Simulation summary

At the SevenNet-l3i5 (machine-learned potential) level, the (010) surface of Rb2PdPtO4 (space group Amm2) (4.9 Å film) shows a surface energy of 0.15 J/m².

According to LDA, the SrGeSe3(001) surface (space group C2/m) (4.7 Å thick film) (remark: doubtful: it includes the strain energy of another functional's geometry) has a surface energy of 0.27 J/m².

According to HSE06, the (10-10) surface of Hf3Cu4Si2 (space group P-62m) (5.4 Å film) (remark: doubtful: it includes the strain energy of another functional's geometry) has a surface energy of 2.44 J/m².

According to PBEsol, the (110) surface of Zr-Ag-In compound ZrAg2In (space group P4mm) (9.0 Å thick film) has a surface energy of 1.25 J/m².

According to vdW-DF3-opt2, the (010) surface of scandium sulfide Sc5S6 (space group C2/m) (5.4 Å thick film) (remark: doubtful: it includes the strain energy of another functional's geometry) has a surface energy of 1.71 J/m².

At the r2SCAN+D3(BJ)-ATM level, the (11-20) surface of CaAu2Al (space group R-3m) (6.7 Å film) shows a surface energy of 1.09 J/m².

According to HSEsol, the (10-11) surface of magnesium copper selenide MgCu2Se2 (space group R-3m) (10.0 Å thick film) (remark: doubtful: it includes the strain energy of another functional's geometry) has a surface energy of 0.52 J/m².

According to MACE-MPA-0 (machine-learned potential), the hcp Ba(0001) surface (space group P63/mmc) (3.6 Å thick film) has a surface energy of 0.29 J/m².

According to r2SCAN+SOC, the (100) surface of MgPt5Ag2 (space group I4/mmm) (5.9 Å film) (remark: doubtful: it includes the strain energy of another functional's geometry) has a surface energy of 1.75 J/m².

According to HISS, the XA-type Fe2CoSi(110) surface (5.9 Å thick film) (remark: doubtful: it includes the strain energy of another functional's geometry) has a surface energy of 1.26 J/m².

At the MACE-MPA-0 (machine-learned potential) level, the ThCr2Si2-type SmCo2Si2(101) surface (3.6 Å thick film) shows a surface energy of 1.90 J/m².

According to HSE06, the (010) surface of CaCuBi (space group Pnma) (6.9 Å film) (remark: doubtful: it includes the strain energy of another functional's geometry) has a surface energy of 0.69 J/m².

At the vdW-DF2 level, the (001) surface of cesium vanadium fluoride Cs2VF4 (space group I4/mmm) (7.3 Å thick film) (remark: not the ground state; doubtful: it includes the strain energy of another functional's geometry) shows a surface energy of 0.17 J/m².

At the HSE06 level, the (11-20) surface of indium gallium aluminum arsenide InGaAlAs3 (space group P3m1) (8.2 Å thick film) shows a surface energy of 0.61 J/m².

According to LDA, the (100) surface of Pt-In compound Pt3In (space group I4/mmm) (4.1 Å thick film) has a surface energy of 2.03 J/m².

At the r2SCAN+SOC level, the (11-20) surface of barium silver phosphide BaAgP (space group P63/mmc) (4.4 Å thick film) shows a surface energy of 0.74 J/m².

At the PBEsol level, the (100) surface of Au-Ag-Zn compound Au6Ag2Zn3 (space group C2/m) (4.6 Å thick film) shows a surface energy of 1.15 J/m².

At the PET-OMat-S (machine-learned potential) level, the (010) surface of SrTiO3 (space group P21/m) (7.7 Å film) shows a surface energy of 0.69 J/m².

At the r²SCAN level, the (100) surface of MoIr2 (space group Pnma) (4.8 Å film) shows a surface energy of 2.95 J/m².

According to SevenNet-l3i5 (machine-learned potential), the (110) surface of Ir-Ni-Cu compound IrNiCu2 (space group P4mm) (7.4 Å thick film) has a surface energy of 1.88 J/m².

According to SevenNet-0 (machine-learned potential), the (100) surface of La5NS4 (space group R-3m) (13.6 Å film) has a surface energy of 0.94 J/m².

At the HSE06 level, the (001) surface of Ta6RhPt5 (space group Immm) (5.9 Å film) (remark: doubtful: it includes the strain energy of another functional's geometry) shows a surface energy of 2.77 J/m².

According to LDA, the ordered InAs0.4Sb0.6(11-20) surface (space group R-3m) (6.1 Å thick film) (remark: doubtful: it includes the strain energy of another functional's geometry) has a surface energy of 0.66 J/m².

At the HSE12s level, the (110) surface of Rh-Pd-Zn-Al compound RhPdZnAl (space group P4mm) (6.4 Å thick film) (remark: doubtful: it includes the strain energy of another functional's geometry) shows a surface energy of 1.65 J/m².

According to MACE-MPA-0 (machine-learned potential), the (110) surface of RuCuAl2 (space group Fm-3m) (8.4 Å film) has a surface energy of 1.40 J/m².

At the mBEEF level, the (100) surface of SrMgPdSi2 (space group I-4m2) (6.3 Å film) (remark: doubtful: it includes the strain energy of another functional's geometry) shows a surface energy of 1.10 J/m².

At the r2SCAN+SOC level, the (100) surface of Au-Cu-Sn compound Au2CuSn3 (space group C2/m) (6.5 Å thick film) (remark: doubtful: it includes the strain energy of another functional's geometry) shows a surface energy of 0.87 J/m².

At the HSE06 level, the (110) surface of Ti-Ta-Bi compound Ti2TaBi (space group P4/mmm) (7.4 Å thick film) (remark: doubtful: it includes the strain energy of another functional's geometry) shows a surface energy of 1.40 J/m².

According to LDA, the (100) surface of YRh2Sn (space group I4/mmm) (8.9 Å film) (remark: doubtful: it includes the strain energy of another functional's geometry) has a surface energy of 1.46 J/m².

According to MS-PBEl, the (100) surface of zirconium tantalum germanide Zr2Ta3Ge4 (space group P21/c) (13.0 Å thick film) (remark: doubtful: it includes the strain energy of another functional's geometry) has a surface energy of 1.72 J/m².

According to r2SCAN+rVV10, the CaHOF(010) surface (space group Pmn21) (11.1 Å thick film) has a surface energy of 0.65 J/m².

At the LDA level, the (11-20) surface of Mg3Ga (space group P-6m2) (9.5 Å film) (remark: doubtful: it includes the strain energy of another functional's geometry) shows a surface energy of 0.82 J/m².